DFT results

the reaction of Al(CH3)2Cl with HCl to form Al(CH3)Cl2 and CH4 in the gas phase was studied in PW6B95-D3(BJ)//ωB97X-D3(BJ), where its heat of reaction ΔH at 298 K equals -160.0 kJ mol⁻¹.
a pair of neutral Sc and Br atoms in vacuum (head-on impact, CM-frame energies, lowest electronic state obtained) was studied in scalar-relativistic CCSD(T) (remark: not checked against measurements), where its closest-approach distance at 3000 eV equals 0.3768 Å.
a free-standing (011) film of 8 cation layers cut from polar orthorhombic (Pca21) HfO2 (polar axis c, with 1 HCl taken up on each face per 37 Å² cell) was studied in one-shot HSE06 on r2SCAN+rVV10 orbitals and geometries (remark: this method missed its lab check; it may have no barrier to the lower form; sensitive to the arrangement of H; only metastable; the k-mesh can miss a band edge), where its ionisation energy from the bulk band edge (polarisation's positive face) equals 7.97 eV and its bulk-referenced IP on the negative side of the polarization equals 10.29 eV.
Within r2SCAN+rVV10, a Br atom (in BrSi; bonded to Si) of reacted SiBr4 (split into BrSi (on Ru), 2 × Br (on Al and Ru) and Br (on Ru)) on clean RuAl(110) slab (surface coverage 1.00 nm⁻²) (remark: other products may be lower) is found to have a Br-Si bond distance of 2.21 Å and a z − z(top heavy atom of the adsorbate-free surface) of 4.0 Å.